Simulation summary

r2SCAN meta-GGA predicts that an O atom (bonded to 2 In and 1 Ga; 3.42 Å from the defect) at an O vacancy (charge 0; the missing O was bonded to 1 In and 2 Ga; nearest metals Ga at 1.7 Å, In at 1.9 Å, Ga at 2.4 Å, In at 3.3 Å and Ga at 3.4 Å) in a-InGaZnO4 (cooling rate 3 K/ps) (remark: such values missed their lab check; a learned potential made the glass) has a ¹⁷O quadrupolar coupling constant C_Q of 4.50 MHz and an EFG asymmetry parameter η of 0.88.